Calculated properties

monoclinic hafnium dioxide, zirconium incorporated on the hafnium sublattice paired with strontium incorporated on the hafnium sublattice, charge -1, spin 1/2, about C1 symmetry, nucleus: Hf with 7 O at 2.04 to 2.21 Å, 3.09 Å from the atom with the most spin by r²SCAN on HSE06 geometries (remark: the isotropic part lacks core polarization) => isotropic ¹⁷⁷Hf hyperfine coupling a -7.20 MHz, axial ¹⁷⁷Hf hyperfine coupling b (A∥ = a + 2b) -0.33 MHz